DFT results

Compound; System; Method; Remark; Result
a-Al2O3-coated a-InGaZnO4; "Ga atom (bonded to 4 O at 1.82 to 1.92 Å; 2.3 Å from the defect's centre; 1.2 Å into the amorphous InGaZnO4 from the interface) at an O vacancy with added H and F (charge +2; 0.6 Å into the amorphous InGaZnO4 from the interface) in a stack"; r2SCAN ΔSCF on HSE06 geometries; "atoms' shifts narrowly missed their lab check; one small model of the interface; includes a wider rearrangement of the stack; an unsure alignment"; Ga 2p CLS vs. mean BE inside defect-free a-InGaZnO4 0.81 eV
amorphous Ga-Zn oxide (Ga:Zn = 5:1); "Ga atom (neighbours O at 1.91, 1.92, 1.92, 1.94 and 2.07 Å; nearest metal Ga at 2.78 Å), defect-free, quenched sample 6"; LAK ΔSCF on r2SCAN geometries; "not checked against measurements; a learned potential made the glass"; Ga 2p XPS binding energy shift vs. the mean over Ga atoms in the defect-free film -0.03 eV
amorphous ternary oxide containing indium and gallium in a mole ratio of 1 to 1; "Ga atom (neighbours O at 1.86, 1.87, 2.00 and 2.03 Å; H at 1.65 Å; nearest metal In at 3.05 Å; 1.65 Å from the defect) at an O vacancy holding one H (charge +1; as H on metal; the missing O was bonded to 1 In and 2 Ga; nearest metals Ga at 1.9 Å, In at 2.2 Å, Ga at 2.4 Å, Ga at 2.9 Å and Ga at 3.5 Å)"; LAK ΔSCF on r2SCAN geometries; "not checked against measurements; a learned potential made the glass; without the cell's charged background, about 0.2 eV higher per unit of positive charge"; Ga 2p XPS binding energy shift vs. the mean over Ga atoms in the defect-free film 0.18 eV
amorphous Ga2O3; "Ga atom (with a share of the trapped electrons; neighbours O at 1.89, 1.98 and 2.02 Å; nearest metal Ga at 2.52 Å; 1.69 Å from the defect) at an O vacancy (charge 0; the missing O was bonded to 3 Ga; nearest metals Ga at 1.4 Å, Ga at 1.7 Å, Ga at 2.3 Å, Ga at 3.3 Å and Ga at 3.4 Å)"; r2SCAN ΔSCF; "not checked against measurements; a learned potential made the glass; includes a lasting rearrangement of the glass"; Ga 2p XPS binding energy shift vs. the mean over Ga atoms in the defect-free film -0.66 eV
a-In–Ga–Zn–O with cation ratio In:Ga:Zn = 1:4:1; "Ga atom (with a share of the trapped electrons; neighbours O at 1.85, 1.91 and 1.92 Å; nearest metal Ga at 2.37 Å; 1.66 Å from the defect) at an O vacancy holding one H (charge -1; as H on metal; the missing O was bonded to 3 Ga; nearest metals Ga at 1.7 Å, Ga at 1.7 Å, Ga at 1.7 Å, Ga at 3.5 Å and Ga at 3.7 Å)"; r2SCAN ΔSCF; "not checked against measurements; a learned potential made the glass; metals trap two of the electrons, and in HSE06 such forms are almost never as stable as charge +1; without the cell's charged background, about 0.2 eV higher per unit of positive charge"; Ga 2p XPS binding energy shift vs. the mean over Ga atoms in the defect-free film -0.60 eV
amorphous ternary oxide containing gallium and zinc in a mole ratio of 2 to 1; "Ga atom (with a share of the trapped electrons; neighbours O at 1.86, 1.94 and 1.95 Å; nearest metal Ga at 2.53 Å; 1.42 Å from the defect) at an O vacancy with one H 2.6 Å away (charge -1; as H on metal; the missing O was bonded to 3 Ga; the metals nearest to the vacant site are Ga at 1.4 Å, Ga at 1.6 Å, Ga at 2.2 Å, Ga at 3.4 Å and Zn at 3.4 Å)"; r2SCAN ΔSCF; "not checked against measurements; a learned potential made the glass; metals trap two of the electrons; without the cell's charged background, about 0.2 eV higher per unit of positive charge"; Ga 2p XPS binding energy shift vs. the mean over Ga atoms in the defect-free film -0.50 eV
amorphous ternary oxide containing indium and gallium in a mole ratio of 1 to 5; "Ga atom (neighbours O at 1.87, 1.93, 1.97 and 2.02 Å; H at 1.67 Å; nearest metal Ga at 2.82 Å; 1.67 Å from the defect) at an O vacancy with two H 3.9 and 4.1 Å away (charge 0; as two H on metals; the missing O was bonded to 3 Ga; the metals nearest to the vacant site are Ga at 2.1 Å, Ga at 2.1 Å, Ga at 2.8 Å, Ga at 2.9 Å and Ga at 2.9 Å)"; LAK ΔSCF on r2SCAN geometries; "not checked against measurements; a learned potential made the glass; includes a lasting rearrangement of the glass"; Ga 2p XPS binding energy shift vs. the mean over Ga atoms in the defect-free film -0.27 eV
amorphous ternary oxide containing indium and gallium in a mole ratio of 2 to 1; "Ga atom (with a share of the trapped electrons; neighbours O at 1.90, 1.91, 2.07 and 2.12 Å; nearest metal Ga at 2.60 Å; 1.85 Å from the defect) at an O vacancy holding one H (charge -1; as H on metal; the missing O was bonded to 1 In and 2 Ga; nearest metals Ga at 1.8 Å, Ga at 2.0 Å, In at 2.4 Å, Ga at 2.8 Å and In at 3.1 Å)"; HSE06 ΔSCF on r2SCAN geometries; "not checked against measurements; a learned potential made the glass; it may ionize in a larger cell; metals trap two of the electrons, and in HSE06 such forms are almost never as stable as charge +1; without the cell's charged background, about 0.2 eV higher per unit of positive charge"; Ga 2p XPS binding energy shift vs. the mean over Ga atoms in the defect-free film -0.69 eV
β-phase Ga2O3(-201) with an amorphous Al2O3 overlayer; "Ga atom (bonded to 5 O at 1.90 to 2.04 Å; 2.2 Å from the defect's centre; 2.3 Å into the β-Ga2O3 from the interface) at an O vacancy (charge +2; 0.8 Å into the β-Ga2O3 from the interface) in a stack"; r2SCAN ΔSCF on HSE06 geometries; "atoms' shifts narrowly missed their lab check; one small model of the interface; the glass has partly ordered; includes a wider rearrangement of the stack"; ΔEB(Ga 2p) relative to the mean line in defect-free β-Ga2O3 0.85 eV
a-In–Ga–Zn–O with cation ratio In:Ga:Zn = 4:1:1; "Ga atom (with a share of the trapped electrons; neighbours O at 1.86, 1.91 and 1.92 Å; nearest metal Zn at 2.41 Å; 1.97 Å from the defect) at an O vacancy (charge 0; the missing O was bonded to 2 In, 1 Ga and 1 Zn; nearest metals Zn at 1.7 Å, Ga at 2.0 Å, In at 2.4 Å, In at 2.6 Å and Ga at 3.2 Å)"; LAK ΔSCF on r2SCAN geometries; "not checked against measurements; a learned potential made the glass"; Ga 2p XPS binding energy shift vs. the mean over Ga atoms in the defect-free film -0.91 eV
Al2O3/GaAs(001) stack (Ga-terminated substrate); "Ga atom (bonded to 1 O at 2.08 Å and 2 As at 2.62 to 2.66 Å; 0.0 Å from the defect's centre; 0.1 Å into the GaAs from the interface) at a Ga dangling bond (backed by two As and one O) (charge -1; 0.1 Å into the GaAs from the interface) in a stack"; HSE06 ΔSCF; "atoms' shifts narrowly missed their lab check; one small model of the interface"; Ga 2p BE shift (reference: mean line position inside defect-free GaAs) -1.08 eV
Al2O3/In0.5Ga0.5As(001) stack (As-terminated substrate); "Ga atom (bonded to 1 O at 1.81 Å and 3 As at 2.55 to 2.65 Å; bonded to the added O; 2.0 Å into the In0.5Ga0.5As from the interface) at an As dangling bond (backed by one Al, one Ga and one In) with O in place of the As (charge 0; 0.7 Å into the In0.5Ga0.5As from the interface) in a stack"; r2SCAN ΔSCF on HSE06 geometries; "atoms' shifts narrowly missed their lab check; one small model of the interface; the alloy is an ordered stand-in"; Ga 2p BE shift (reference: mean line position inside defect-free In0.5Ga0.5As) 0.29 eV
a-In–Ga–Zn–O with cation ratio In:Ga:Zn = 3:1:1; random atom, defect-free; LAK ΔSCF on r2SCAN geometries; "not checked against measurements; a learned potential made the glass"; "average Ga 2p binding energy shift of 16 sites with respect to the Ga average in the defect-free film -0.03 eV; Ga 2p BE shift vs. the defect-free film's Ga mean (lowest of 16 sites) -0.38 eV; Ga 2p BE shift vs. the defect-free film's Ga mean (highest of 16 sites) 0.53 eV; 1-standard-deviation spread of the Ga 2p XPS chemical shift over 16 sites 0.25 eV; avg. ΔBE(Ga 2p) (10 sites bonded to 4 O, vs. mean Ga BE of the defect-free film) 0.00 eV; avg. ΔBE(Ga 2p) (6 sites bonded to 5 O, vs. mean Ga BE of the defect-free film) -0.07 eV"
a-In–Ga–Zn–O with cation ratio In:Ga:Zn = 2:3:1; "Ga atom (with a share of the trapped electrons; neighbours O at 1.88, 1.89, 2.12 and 2.14 Å; nearest metal In at 2.71 Å; 1.95 Å from the defect) at an O vacancy (charge 0; the missing O was bonded to 2 In and 2 Ga; nearest metals In at 1.9 Å, Ga at 1.9 Å, Ga at 2.4 Å, In at 2.4 Å and In at 3.6 Å)"; r2SCAN ΔSCF; "not checked against measurements; a learned potential made the glass"; Ga 2p XPS binding energy shift vs. the mean over Ga atoms in the defect-free film -0.26 eV
amorphous ternary oxide containing gallium and zinc in a mole ratio of 1 to 2; "Ga atom (neighbours O at 1.79, 1.82 and 1.86 Å; H at 1.68 Å; nearest metal Zn at 3.17 Å; 1.68 Å from the defect) at an O vacancy holding one H (charge +1; as H on metal; the missing O was bonded to 1 Ga and 2 Zn; nearest metals Ga at 1.8 Å, Zn at 1.9 Å, Zn at 2.4 Å, Zn at 3.3 Å and Zn at 3.4 Å)"; r2SCAN ΔSCF; "not checked against measurements; a learned potential made the glass; without the cell's charged background, about 0.2 eV higher per unit of positive charge"; Ga 2p XPS binding energy shift vs. the mean over Ga atoms in the defect-free film -0.12 eV
amorphous ternary oxide containing indium and gallium in a mole ratio of 1 to 2; "Ga atom (neighbours O at 1.84, 1.92, 1.96 and 2.21 Å; H at 1.58 Å; nearest metal Ga at 3.14 Å; 1.58 Å from the defect) at an O vacancy holding two H (charge 0; as two H on metals; the missing O was bonded to 2 In and 1 Ga; nearest metals Ga at 1.9 Å, Ga at 2.7 Å, In at 2.9 Å, Ga at 3.2 Å and In at 3.3 Å)"; r2SCAN ΔSCF; "not checked against measurements; a learned potential made the glass"; Ga 2p XPS binding energy shift vs. the mean over Ga atoms in the defect-free film -0.75 eV